Calculated properties

Task: estimate the PET-OMAD-S (machine-learned potential) result for a neutral vacant titanium site in TiPd$_{5}$Sb [P4/mmm] (28-atom supercell, elemental reference states).
Answer: formation energy 3.37 eV

Q: What does MS0 give for a neutral Ar interstitial in ScIrBi [F-43m] (24-atom cell)?
A: The density of states within about 0.4 eV of the Fermi level is 0.702 states/eV per atom.

Q: What does r2SCAN give for Cu$_{2}$PSe$_{4}$(101) [I$\bar{4}$2m] (4.8 Å thick)?
A: The work function is 5.58 eV.

Task: estimate the PBEsol result for PtGe$_{2}$(110) [Pnnm] (8.5 Å thick).
Answer: surface energy 1.11 J/m2

Task: estimate the BLYP result for neutral iridium on the silver site in Ru$_{6}$IrAg [P4/mmm] (32-atom supercell).
Answer: density of states within about 0.4 eV of the Fermi level 1.149 states/eV per atom

Task: estimate the rVV10 result for a two-dimensional structure of BiNO$_{4}$ [Aem2] (2-layer-thick film).
Answer: calculated smallest direct gap 2.757 eV

Q: What does r2SCAN give for Rh$_{2}$PdSb [I4/mmm]?
A: The density of states within about 0.4 eV of the Fermi level is 0.908 states/eV per atom.

Q: What does PET-MAD-S 1.6 (machine-learned potential) give for substitutional tantalum on the barium site in trigonal BaSi$_{2}$ (sublattice concentration 1/9)?
A: The substitution energy is 2.89 eV.

Task: estimate the optB86b-vdW result for the (001) surface of PuSb [Fm-3m] (12.3 Å film).
Answer: work function 4.31 eV

Q: What does r2SCAN give for Ba$_{2}$GeNAs [P2$_{1}$/m]?
A: The formation energy is -0.89 eV/atom.

Q: What does PBEsol give for La$_{2}$IrPd(110) [Fm$\bar{3}$m] (5.0 Å thick)?
A: The density of states within about 0.2 eV of the Fermi level is 0.595 states/eV per atom.

Task: estimate the r2SCAN result for Sc$_{5}$GeS$_{5}$ [C2/m].
Answer: density of states within about 0.4 eV of the Fermi level 0.219 states/eV per atom

Q: What does PBEsol give for Zn$_{2}$In$_{2}$O$_{5}$ [R3m] (remark: without LO-TO splitting)?
A: The highest zone-center phonon frequency is 679 cm-1.

Task: estimate the PET-OMat-S (machine-learned potential) result for a neutral Au-on-Pd antisite in PdAu [C2/m] (36-atom cell, Au-rich).
Answer: formation energy -0.26 eV

Task: estimate the PET-OMAD-S (machine-learned potential) result for a neutral vacant lanthanum site in CaLa$_{2}$Cu$_{4}$Si$_{4}$ [Immm] (33-atom supercell, elemental reference states).
Answer: formation energy 4.10 eV

Q: What does r2SCAN give for a neutral Hf vacancy in HfZr5N6 [P-6m2] (48-atom cell)?
A: The density of states within about 0.4 eV of the Fermi level is 0.255 states/eV per atom.

Task: estimate the HSE06+D3(BJ) result for TiPt$_{4}$S$_{3}$Se$_{7}$ [P3m1] (remark: doubtful: the average over energy may be far from the value at the Fermi level itself, and can even change the other way).
Answer: density of states within about 0.4 eV of the Fermi level 0.110 states/eV per atom

Q: What does HSE06 give for Ti$_{2}$V$_{2}$W$_{3}$ [R$\bar{3}$m]?
A: The density of states within about 0.2 eV of the Fermi level is 0.992 states/eV per atom.

Q: What does r2SCAN give for substitutional phosphorus on the selenium site in Hg$_{3}$Se$_{2}$Cl$_{2}$ [I2$_{1}$3] (sublattice concentration 1/8)?
A: The net spin moment of the cell is 0.998 μB and the largest spin moment on one atom is 0.294 μB.

Task: estimate the r2SCAN result for a neutral vacant nickel site (site 3 of 3) in Mn$_{4}$FeNi$_{5}$ [C2/m] (30-atom supercell, elemental reference states) (remark: doubtful: it includes the strain energy of another functional's geometry).
Answer: formation energy 0.77 eV

Q: What does r²SCAN+D3(BJ)-ATM give for neutral indium on the antimony site in Sr$_{2}$InSbO$_{6}$ [P2$_{1}$/c] (40-atom supercell)?
A: The net spin moment of the cell is 2 μB and the largest spin moment on one atom is 0.219 μB.

Task: estimate the LDA result for Mo4S3Se2Te3 [Pm].
Answer: calculated widest gap near the Fermi level 0.669 eV and calculated gap between filled and empty levels 0.669 eV

Task: estimate the PBEsol result for IrSn$_{2}$Pb$_{2}$ [Pnc2].
Answer: formation energy -0.08 eV/atom

Q: What does SevenNet-0+D3(BJ) (machine-learned potential) give for TiGeTe$_{4}$ [Cmc2$_{1}$]?
A: The lowest optical phonon at the zone centre (negative if imaginary) is 17.59 cm⁻¹.